Computed values

[r2SCAN] Y₄Ti₃SnO₁₄ (R3̄m): shear modulus = 108 GPa, Young's modulus = 274 GPa
[r²SCAN+rVV10] Y₆CoBi₂ (Imm2): volume = 27.8 Å³ per atom
[Boltzmann equation in r²SCAN] Hf₂InN (P6₃/mmc): share of the lattice thermal conductivity that is tunnelling between modes at 300 K by the Boltzmann equation in r2SCAN = 0.55 %, mean width of the phonons, as a share of their frequency, at 300 K by the Boltzmann equation in r2SCAN = 0.74 %
[r²SCAN+rVV10] sulvanite-type Cu₃TaTe₄: formation energy = -0.29 eV per atom
[self-consistent phonons (a learned potential corrected by r²SCAN, on DFT's structure as the potential relaxed it when warm)] Ba3Sc2O6 (I4/mmm), temperature: 300: lowest static frequency in the superlattice at 300 K by SCPH in a potential corrected to r2SCAN = 39 cm⁻¹, static frequency of the softest mode that doubles the cell at 300 K by SCPH in a potential corrected to r2SCAN = 39 cm⁻¹, static frequency of the lowest optical mode at Γ at 300 K by SCPH in a potential corrected to r2SCAN = 67 cm⁻¹, anharmonicity σ at 300 K by SCPH in a potential corrected to r2SCAN = 0.207, volume at 300 K by SCPH in a potential corrected to r2SCAN = 16.97 Å³ per atom, vibrational free energy at 300 K by SCPH in a potential corrected to r2SCAN = 11.0 meV per atom
[r²SCAN+rVV10] BaAg₃In₃ (Pmmn): formation energy = -0.31 eV per atom
[a photodiode's simulation (drift-diffusion, with HSE06's gap and AMSET on r²SCAN's bands)] Ruddlesden-Popper Ba₂ZrO₄ (I4/mmm): photodiode bandwidth = 2.39 GHz, bandwidth-efficiency product = 2.39 GHz, saturation current density = 498.6 A/cm², quantum efficiency at 193 nm = 100 %
[r²SCAN+rVV10, quasi-harmonic to first order] ilmenite-type CuVO₃ (R3̄): mean linear thermal expansion at 300 K by r2SCAN = 12.5 10⁻⁶/K, mean linear thermal expansion from 300 to 1000 K by r2SCAN = 13.9 10⁻⁶/K, mean Grüneisen parameter at 300 K by r2SCAN = 1.91, thermal pressure coefficient at 300 K by r2SCAN = 6.20 MPa/K
[strained cells' levels (r²SCAN, without spin-orbit coupling)] cadmium thiogallate (CdGa₂S₄): electrons' deformation potential = 4.6 eV
[Boltzmann equation in the hybrid HSE06] LaBiO3 (R3c), temperature: 300 (remark: relaxed again to a c axis 6% longer than its try's): mean lattice thermal conductivity at 300 K by the Boltzmann equation in HSE06 = 2.79 W/(m K), lattice thermal conductivity in its worst direction at 300 K by the Boltzmann equation in HSE06 = 2.34 W/(m K), ratio of the best direction's lattice thermal conductivity to the worst's at 300 K by the Boltzmann equation in HSE06 = 1.29, mean width of the phonons, as a share of their frequency, at 300 K by the Boltzmann equation in HSE06 = 3.50 %, share of the lattice thermal conductivity that is tunnelling between modes at 300 K by the Boltzmann equation in HSE06 = 10.38 %
[r2SCAN] Sc₄SbTe₃ (P6₃/mmc): volume = 25.7 Å³ per atom
[Boltzmann equation in r²SCAN+U] Sr₃FeTiO₇ (Aea2), temperature: 300 (remark: without scattering by spins): mean lattice thermal conductivity in r2SCAN+U at 300 K = 4.50 W/(m K), lattice thermal conductivity in its worst direction at 300 K by the Boltzmann equation in r2SCAN+U = 3.20 W/(m K), ratio of the best direction's lattice thermal conductivity to the worst's at 300 K by the Boltzmann equation in r2SCAN+U = 1.63
[r²SCAN+rVV10] Sc₂SbTe (P4/mmm): volume = 25.1 Å³ per atom
[Meep, on r²SCAN] Ca₂Pd₄In₃ (Cmce): wire-grid extinction ratio at 365 nm = 17.3 dB, wire-grid transmittance at 365 nm = 61 %
[HSE06, on the structure from r²SCAN+U, of the electrons alone, at long wavelengths] SrFeSbO₅ (Pbam): refractive index = 1.960, birefringence = 0.188
[r2SCAN] Ti₃Ni₂In (P4/mmm): shear modulus = 55 GPa, Young's modulus = 144 GPa
[r2SCAN] Sc₃Ir₃Ge₂B (P6̄2m): formation energy = -0.98 eV per atom
[r²SCAN's bands fitted to HSE06's (with spin-orbit coupling)] antiperovskite Ca₃BiN (Pm3̄m): band gap of the bands used, in HSE06 with spin-orbit coupling = 0.63 eV
[Ziman's formula (on r²SCAN's electron-phonon coupling, with PBEsol's spin-orbit correction)] W₃Mo (Fm3̄m): rise of the phonon-limited resistivity with temperature at 300 K in r2SCAN, with any correction for spin-orbit coupling = 0.373 % per K
[r2SCAN] In2Ga4O9 (C2/m): density = 6.15 g/cm³, energy above competing phases = 9 meV/atom, cohesive energy = 4.75 eV/atom
[r2SCAN] SrCu₅P₂ (R3̄m): net magnetic moment = 0.00 μB per atom
[PBEsol] ZnAlPS (R3m): calculated band gap = 1.97 eV
[r2SCAN] SrCo₂Ga₃ (P6/mmm), (112̄0) surface: work function = 3.96 eV
[r2SCAN] LaTi₄Se₈ (C2): density = 4.90 g/cm³, energy above competing phases = 22 meV/atom, cohesive energy = 4.82 eV/atom
[r²SCANh] Ruddlesden–Popper Ba₃Zr₂O₇: electronic permittivity = 4.06, lowest optical vibration at Γ = 68 cm⁻¹, highest vibration at Γ, with the longitudinal shift = 688 cm⁻¹
[HSE06] NaSr₂LaTi₄O₁₂ (P4̄2m): net magnetic moment = 0.00 μB per atom
[r2SCAN] rock-salt TiN: spread of the superconducting gap over the Fermi surface in r2SCAN, with any correction for spin-orbit coupling = 36 %, London penetration depth without defects in r2SCAN, with any correction for spin-orbit coupling = 33 nm, coherence length without defects in r2SCAN, with any correction for spin-orbit coupling = 49 nm, product of λ and the phonons' mean square energy in r2SCAN, with any correction for spin-orbit coupling = 1271 meV², logarithmic mean energy of the phonons that couple in r2SCAN, with any correction for spin-orbit coupling = 33.6 meV
[r2SCAN] Ba₃Ir₂O₉ (R3̄c): largest atomic moment = 0.95 μB, magnetisation = 0.00 T, lead of parallel spins over the best other order = -80 meV per magnetic atom
[r2SCAN] TiVC₂ (C2/m): net magnetic moment = 0.00 μB per atom
[r2SCAN] Sr₆BiAl(BO₃)₆ (R3̄): net magnetic moment = 0.00 μB per atom
[r²SCAN+U] Li₄Mo₃O₈ (C2): bulk modulus = 76 GPa
[r²SCANh] Na₇SbO₆ (R3): volume = 12.8 Å³ per atom